Simulation summary

| Formula | Symmetry | System | Functional | Remark | Defect formation energy [eV] |
|---|---|---|---|---|---|
| BiSnAg$_{2}$Au$_{2}$ | No. 107 | neutral Au-on-Bi antisite, 30-atom cell, from the pure elements | MACE-MPA-0 (machine-learned potential) | - | 0.34 |
| Ga6AlAs6Sb | R3m | neutral Ga-on-As antisite (site 1 of 6), 42-atom cell, from the pure elements | GGA-PBEsol | doubtful | 1.62 |
| Ta2Pd | P4/nmm | neutral Ta vacancy (next to 1 Pd and 13 Ta), 24-atom cell, Ta-rich | r2SCAN+SOC | doubtful: it includes the strain energy of another functional's geometry | 3.48 |
| Ga$_{5}$InP$_{6}$ | No. 115 | neutral Ga-on-P antisite (site 2 of 3), 24-atom cell, from the pure elements | HSE | doubtful: it includes the strain energy of another functional's geometry | 2.49 |
| Al$_{7}$GaAs$_{4}$Sb$_{4}$ | No. 160 | neutral Ga-on-Sb antisite (site 1 of 4), 48-atom cell, from the pure elements | r²SCAN | doubtful: it includes the strain energy of another functional's geometry | 1.87 |
| AlCo$_{2}$RuC | No. 123 | neutral C vacancy, 30-atom cell, from the pure elements | PET-OMat-S (machine-learned potential) | - | 0.30 |
| Al$_{3}$Cu$_{3}$Ni$_{2}$ | No. 189 | neutral C interstitial defect, 24-atom cell, from the pure elements | HSE | doubtful: it includes the strain energy of another functional's geometry | 2.79 |
| ordered Ta$_{0.5}$Nb$_{0.5}$N | No. 150 | neutral Ta-on-Nb antisite (6-fold site), 36-atom cell, from the pure elements | PET-OMat-S (machine-learned potential) | - | -0.30 |
| Sn$_{2}$Ti$_{6}$O | No. 225 | neutral Sn vacancy, 36-atom cell, from the pure elements | HSE | doubtful: it includes the strain energy of another functional's geometry | 2.73 |
| Ga5Al3As2Sb6 | Pm | neutral Ga-on-Sb antisite (site 6 of 6), 32-atom cell, from the pure elements | DFT-LDA | doubtful: it includes the strain energy of another functional's geometry | 1.16 |
| CoLaN$_{3}$ | No. 12 | neutral Co vacancy, 30-atom cell, from the pure elements | GGA-PBEsol | - | 1.60 |
| BiOsBaO$_{6}$ | No. 149 | neutral Cu interstitial defect, 27-atom cell, from the pure elements | r²SCAN | doubtful | 1.61 |
| Cu$_{9}$Pd$_{2}$Pt | No. 123 | neutral Cu vacancy (site 4 of 4), 48-atom cell, from the pure elements | BEEF-vdW | doubtful: it includes the strain energy of another functional's geometry | 0.96 |
| HfFe4Al | F-43m | neutral Hf vacancy, 24-atom cell, from the pure elements | GGA-PBEsol | - | 4.60 |
| Sc6Sb5Se | C2/m | neutral Sc vacancy (site 1 of 2), 36-atom cell, from the pure elements | GGA-PBEsol | doubtful | 3.07 |
| Pd7AgSe2 | I4/mmm | neutral Pd vacancy (12-fold site), 30-atom cell, from the pure elements | PET-OMAD-S (machine-learned potential) | - | 1.40 |
| Zn$_{3}$Ir$_{4}$Si | No. 139 | neutral Ir-on-Zn antisite (14-fold site), 32-atom cell, from the pure elements | HSE | doubtful: it includes the strain energy of another functional's geometry | 1.78 |
| GaAl6N3P4 | R3m | neutral P-on-N antisite (next to 3 Al and 1 Ga), 42-atom cell, from the pure elements | PET-OMat-S (machine-learned potential) | - | -0.22 |
| Zn$_{4}$CdMg$_{3}$O$_{8}$ | No. 156 | neutral O vacancy (site 3 of 8), 48-atom cell, from the pure elements | r2SCAN+rVV10 | - | 2.05 |
| Mg2Rh | Cmcm | neutral O interstitial, 36-atom cell, Mg-rich | r²SCAN | - | -2.97 |
| Zr4NiSi4 | C2/m | neutral Si vacancy (9-fold site), 27-atom cell, from the pure elements | GGA-PBEsol | - | 3.27 |
| BaGaP₂O₈ | P3̄ | neutral Gaᵢ defect, pure-element reservoirs, 36-atom supercell | MACE-MPA-0 (machine-learned potential) | - | -4.79 |
| Al$_{3}$Co$_{2}$Ti | No. 123 | neutral Ti-on-Al antisite (8-fold site), 24-atom cell, from the pure elements | HSE | doubtful: it includes the strain energy of another functional's geometry | 0.11 |
| Zr$_{4}$Sr$_{3}$BaO$_{12}$ | No. 6 | neutral Sr vacancy (site 1 of 3), 40-atom cell, from the pure elements | DFT-LDA | doubtful: it includes the strain energy of another functional's geometry | 9.47 |